Calculated properties

ordered EuSe0.5S0.5 [P4/mmm] by PW91 → maximum local spin moment 6.747 μ_B
B4NP3 [Pmm2], neutral B interstitial, 32-atom cell by PBE+D3 → maximum local spin moment 0.414 μ_B
NiFeSb [R3m] by DFT-r2SCAN → maximum local spin moment 3.295 μ_B
Ni2MnFe [P4/mmm], (110) surface plane, 3.7 Å thick layer by DFT-PBE → maximum local spin moment 3.792 μ_B
CoRu15Ge8Si8 [P1] by DFT (LDA) → maximum local spin moment 0.617 μ_B
Ti3VO8 [Cm] by HSE03 → maximum local spin moment 0.752 μ_B
CdNiCl4 [C2/m], sheet, 1 layer by r2SCAN+rVV10 → maximum local spin moment 1.627 μ_B
ZrTi3O8 [Pm], neutral Ti vacancy (site 2 of 3), 24-atom cell by HSEsol (remark: doubtful: differences from other cells or methods may come from unequal k-meshes, smearings or other settings) → maximum local spin moment 0.982 μ_B
Mn3Si [Fm-3m] by DFT-r2SCAN → maximum local spin moment 1.702 μ_B; vs experiment: ordered moment = 1.72 μB (DO3, for Mn, B site)
rocksalt RbBr [Fm-3m], neutral missing Rb atom, supercell size: 32 atoms by DFT-PBE → maximum local spin moment 0.083 μ_B
Al6P2AsSb3 [Pmm2], Ru at the Al position (site 5 of 6), 1 in every 24 substituted by DFT-PBEsol → maximum local spin moment 0.428 μ_B
BiFe2AlO6 [R3] by mBJ → maximum local spin moment 4.035 μ_B
NiCu [P4/nmm], neutral Cu-on-Ni antisite defect, supercell size: 32 atoms by DFT-PBEsol → maximum local spin moment 0.385 μ_B
VW2NbS8 [Pmm2], As substituting for S (next to 2 Nb and 1 W), 12.5% As by DFT-PBE (remark: doubtful) → maximum local spin moment 0.000 μ_B
β-H2NiO2, atomically thin sheet, layer count 3 by DFT-HSE06 → maximum local spin moment 1.731 μ_B
Eu2Cl3F [Pn-3m] by DFT-PBEsol → maximum local spin moment 6.683 μ_B